Compound  Space group  System  Method  Remark  Result
β-Si3N4(0001) with 6.0 OH and 6.0 NH per nm²  -  tetrakis(tert-butoxo)hafnium adsorbed, 1.50 nm² cell  rev-vdW-DF2//r2SCAN+rVV10  not checked against measurements; the slab has a lower form  molecular ΔE_ads (negative for binding) -0.84 eV
amorphous InGaZnO4 of low density (4.75 g/cm³)  -  H atom (of a hydroxyl; nearest O at 1.000 and 1.70 Å; its O has Ga at 1.87 Å (which has 4 O), Ga at 1.90 Å (4 O)) at interstitial H (charge +1; as a hydroxyl; nearest metals Ga at 2.5 Å, Ga at 2.5 Å, Zn at 2.6 Å, In at 2.9 Å and In at 3.2 Å)  HSE06 on r2SCAN geometries  such values missed their lab check, which had only other elements; a learned potential made the glass; the structure isn't a minimum in HSE06  NQCC C_Q for ²H 0.192 MHz; quadrupolar asymmetry parameter ηQ 0.12
reaction Co(acac)3(g) + Si2Cl6(g) + 15/2 H2(g) → CoSi2(s) + 2 CH2CO(g) + 5 C2H4(g) + CO(g) + 6 HCl(g) + 3 H2O(g)  -  acac: acetylacetonate  ωB97M-V with measured sublimation enthalpies and rev-vdW-DF2's formation energy of the solid  this method missed its lab check  heat of reaction at 298 K (ΔH) 7.79 eV
an extra Cu atom in amorphous Ta36Si14N50  -  relaxed from the largest voids, mean over sites  DFT-r2SCAN  a learned potential made the glass  Bader partial charge of copper at rest, not at the saddle point 0.34 e; Bader volume of Cu at its equilibrium site 12.5 Å3; local magnetic moment of Cu in the relaxed position 0.0 μ_B; distance from Cu to its nearest neighbor at rest 1.98 Å
neutral Cd atom interacting with a neutral Pt atom in vacuum  -  lowest-lying state found, central collision (b = 0), energy in the centre-of-mass frame  scalar-relativistic ωB97M-V  not checked against measurements  minimum approach distance at an energy of 300 eV 0.995 Å; minimum approach distance at an energy of 1000 eV 0.748 Å; minimum approach distance at an energy of 3000 eV 0.551 Å
AlN  -  B at the Al position, charge +1, spin 1/2, about Cs symmetry, nucleus: Al with 4 N at 1.88 to 1.90 Å, 4.62 Å from the atom with the most spin, mean of 2 alike  DFT-HSE06  -  quadrupole coupling constant CQ(²⁷Al) 1.36 MHz; electric field gradient asymmetry parameter 0.68; net spin within the atom's Voronoi cell 0.003 electrons; site-projected net spin of p character (PAW sphere) 0.002 electrons; Nd↑ − Nd↓ in the atom's PAW sphere 0.001 electrons
Si32C16O48H32 model of organosilicate glass (SiCOH) in which one bridge in four is CH2  -  one CH4 molecule, static geometry at the minimum-energy site of one simulation cell, centre 3.17 Å from the closest atom of the guest-free glass, closest contact H···H = 2.69 Å  r2SCAN+rVV10  the glass is a bond-switching model  13th highest harmonic frequency of the guest (host atoms fixed) 80 cm-1
gaseous Mg(thd)  -  name: (2,2,6,6-tetramethyl-3,5-heptanedionato)magnesium  ωB97X-D3(BJ)  -  energy of zero-point vibrations 7.747 eV
EtOH adsorbed on Si(111), with one H on each top Si atom  -  adsorbed without dissociation, 0.87/nm²  RPA+rSE@PBEsol//r2SCAN+rVV10  not checked against measurements  adsorption energy E_ads (negative = exothermic) -0.22 eV
dissociation step Mo(NH2)F3(ad) → MoF3(ad) + NH2(ad) on β-Mo2N(001) with mixed Mo/N termination  -  -  optB88-vdW//rev-vdW-DF2  the same calculation in rev-vdW-DF2 missed its lab check  forward barrier Ea,fwd, referenced to the adsorbed reactant 1.17 eV
gaseous GaCl2(OH2)  -  name: aquadichlorogallium  ωB97M-V without VV10//ωB97X-D3(BJ)  -  electric dipole moment 3.22 D
amorphous SiO2 slab terminated with OH at an areal density of 4.1 nm⁻²  -  etch step (*O)SiF3 + H2(g) → *OH + SiHF3(g) (H2 breaking the last Si-O back bond; once the site has reacted with 2 HF), reacting Si initially has nearest neighbors F at 1.56, 1.57 and 1.57 Å and O at 1.60 Å and loses its bond to the one at 1.60 Å, 1.45 nm² cell  transition-state theory on RPBE//r2SCAN+rVV10  r2SCAN+rVV10 missed its lab check on barriers; one patch of a glass that a learned potential made; one site of one small amorphous model; the surface is metastable, as it has a lower form  log10(r/s⁻¹) for barrier crossing per vacant site from the gas at 1 Torr and 25 °C -38.5; log10(r/s⁻¹) for barrier crossing per vacant site from the gas at 1 Torr and 250 °C -20.3; log10(r/s⁻¹) for barrier crossing per vacant site from the gas at 1 Torr and 600 °C -10.7
gaseous RuF3(OH)  -  name: trifluoro(hydroxo)ruthenium  ωB97M-V//ωB97X-D3(BJ)  -  Ru(4d) character of the attached electron's orbital at the anion's equilibrium geometry 77 %; Ru(5s) character of the attached electron's orbital at the anion's equilibrium geometry 14 %; F(2p) character of the attached electron's orbital at the anion's equilibrium geometry 5 %; excess-electron orbital RMS radius (optimised anion) 1.2 Å
gas-phase dissociative ionization e⁻ + GeCl3(NEt2) → GeCl3⁺ + NEt2 + 2 e⁻  -  -  B2GP-PLYP-D3(BJ)//ωB97X-D3(BJ)  not checked against measurements  thermodynamic energy threshold E_thr at 0 K 11.61 eV
the reaction CH2CH* → CH2* + CH* on Ni-terminated δ-Ni2Si(100) (axes b < a < c)  -  -  harmonic transition-state theory on rev-vdW-DF2  this method missed its lab check on barriers  log10(kf/s⁻¹) at 200 °C -0.1; log10(kf/s⁻¹) at 300 °C 2.2; log10(kf/s⁻¹) at 400 °C 3.8; 300 °C reverse rate constant per site at unit coverages, log10(k/s⁻¹) 8.6
clean (110)-oriented RuAl surface  -  N atom (in C8H24N4Ta; bonded to 2 C and Ta; N-C 1.45 Å, N-Ta 2.04 Å) of reacted Ta(NMe2)5 (split into C8H24N4Ta (on Al and Ru), C2H5N (on Al and Ru) and H (on Ru)), θ = 1.00 nm⁻²  PBEsol ΔSCF on r2SCAN+rVV10 geometries  not checked against measurements; other products may be lower; the hole is probably overscreened in this small cell; a charge-transfer final state, so the main line may lie higher  N 1s photoemission binding-energy shift ΔEb from N bonded to 2 C and Ta in gas-phase PDMAT (averaged over the molecule's inequivalent atoms of this type), corrected by adding the surface's pre-adsorption work function 0.23 eV
reaction of H2O with SiH(SiH3)2(OSiH3) in water to give SiH(OH)(SiH3)(OSiH3) and SiH4  -  non-ionized species at 1 mol·L⁻¹ in pure water, solvent not modeled explicitly  r2SCAN-D4/SMD//B3LYP-D4  checked against only a few measurements  reaction free energy at 25 °C -102.6 kJ mol⁻¹
clean Ru(0001)  -  reaction HfCp(NMe2)3 → Hf(C5H5)(NMe2)2* + NMe2* (HfCp(NMe2)3 = (cyclopentadienyl)tris(dimethylamido)hafnium) at a full inhibitor layer of 1,2,4-triazole (bound by triazole → C2H3N3*; 3.8 per nm²), less one molecule per cell,, lateral cell area: 1.57 nm²  rev-vdW-DF2//r2SCAN+rVV10  not checked against measurements  adsorbed-product state energy with respect to the isolated reactants -0.67 eV
TiSi2  Fddd  C54 structure, axes b < a < c, in compression along [010], other stresses relaxed  DFT-r2SCAN  -  σ_true (compression positive) at compressive strain ε = 0.8% 2.63 GPa; σ_true (compression positive) at compressive strain ε = 2% 6.86 GPa; σ_true (compression positive) at compressive strain ε = 4% 14.6 GPa; σ_true (compression positive) at compressive strain ε = 6% 23.1 GPa; σ_true (compression positive) at compressive strain ε = 8% 32.0 GPa; σ_true (compression positive) at compressive strain ε = 10% 41.0 GPa
grain boundary diffusion of Cd along the Σ5 (310)[001] symmetric tilt grain boundary in fcc Cu  -  -  RPBE  the same calculation in r2SCAN missed its lab check  migration energy of the Cd–vacancy pair on Cu sites along [1-30] 1.31 eV; migration energy of the Cd interstitial or interstitialcy along [1-30] 1.26 eV
CH3CH(CH2)CH3 adsorbed on Al/Rh-terminated RhAl(110)  -  -  optB88-vdW//rev-vdW-DF2  the same calculation in rev-vdW-DF2 missed its lab check  formation energy ΔEf with respect to gaseous CH4 and H2 2.26 eV
Ga2O3 (amorphous)  -  O atom (neighbours Ga at 1.87 Å (which has 4 O), Ga at 1.94 Å (4 O), Ga at 2.22 Å (6 O); H at 1.86 Å; 1.86 Å from the defect) with the most spin in its sphere at interstitial H (charge 0; as H on metal; nearest metals Ga at 1.8 Å, Ga at 2.3 Å, Ga at 2.7 Å, Ga at 3.0 Å and Ga at 3.0 Å)  HSE06 on r2SCAN geometries  a learned potential made the glass; this form is never the stable one in HSE06  s-like net spin within the atom's PAW radius 0.013 electrons; spin-up minus spin-down p occupancy of the atom's PAW sphere 0.321 electrons
w-AlN:In with In at 16.7% of cation sites  -  (0001) film with εxx = εyy = 0% in the film plane, one Al40In8N48 SQS supercell, all dipoles reversed together via the layered hexagonal structure  r2SCAN+rVV10  not checked against measurements  ferroelectric switching barrier 508.9 meV per formula unit; energy difference between the reversed and initial states at fixed dopant positions 0.3 meV per formula unit; Psp (half the switching charge along c) 130.4 μC cm⁻²
OH⁻ formation from ScH2(OH) by gas-phase DEA with loss of neutral ScH2  -  -  B2GP-PLYP-D3(BJ)//ωB97X-D3(BJ)  not checked against measurements  thermodynamic energy threshold E_thr at 0 K 3.94 eV
gas-phase dissociative electron attachment e⁻ + SH(OMe) → S(OMe) + H⁻  -  -  B2GP-PLYP-D3(BJ)//ωB97X-D3(BJ)  not checked against measurements  thermodynamic energy threshold E_thr at 0 K 2.63 eV
Cl→Ir substitution (Cl in place of Ir) at the Σ3 (112)[1-10] symmetric tilt GB in CsCl-structure IrAl  -  substituting on the most compressed Ir site, one solute atom per 0.88 nm²  DFT-r2SCAN  not checked against measurements  energy of the segregated solute minus that of the solute on a substitutional site in bulk IrAl -0.57 eV
gas-phase fragmentation of GaH3(CO)⁺ to H⁺ and neutral GaH2(CO)  -  -  ωB97M-V//ωB97X-D3(BJ)  not checked against measurements  dissociation energy (T = 0 K) 6.89 eV
InSb  F-43m  in tension along [100], other stresses relaxed  DFT-r2SCAN  -  transverse strain ε_[010] under an applied tensile strain of 1% -0.3 %; transverse strain ε_[010] under an applied tensile strain of 2.5% -0.8 %; transverse strain ε_[010] under an applied tensile strain of 5% -1.6 %; transverse strain ε_[010] under an applied tensile strain of 7.5% -2.3 %; transverse strain ε_[010] under an applied tensile strain of 10% -3.0 %; transverse strain ε_[010] under an applied tensile strain of 12.5% -3.5 %
gaseous Mo(CH3CH(CH3)O)Cl4  -  -  ωB97X-D3(BJ)  -  electric dipole moment 5.60 D
reaction of Si(OH)2(CH3)(OSiH3) with H2O2 in water to give Si(OH)2(CH3)(OOH) and SiH3(OH)  -  non-ionized species at 1 mol·L⁻¹ in pure water, solvent not modeled explicitly  ωB97M-V/SMD//B3LYP-D4  checked against only a few measurements  reaction free energy at 25 °C 25.6 kJ mol⁻¹; change in electronic energy on reaction 29.4 kJ mol⁻¹
parallel bilayer WSe2 on the sliding pathway with initial state AbA BcB and final state AbA CaC  -  8 GPa pressure applied perpendicular to the layers, first letter is the lowest site, anion sites in capitals  optB86b-vdW  not checked against measurements  lattice const. (fixed to the 1L value) 3.297 Å; change in the electrostatic potential step (top vacuum minus bottom vacuum) 255.7 mV; reversible 2D polarisation P⊥ (half the absolute change in perpendicular dipole moment per unit area) 1.132 pC/m; monolayer 2D elastic constant C11 125.7 N/m; monolayer 2D elastic constant C12 22.8 N/m
gaseous CoMe2⁻  -  triplet, anion of: dimethylcobalt  ωB97X-D3(BJ)  -  energy of zero-point vibrations 1.821 eV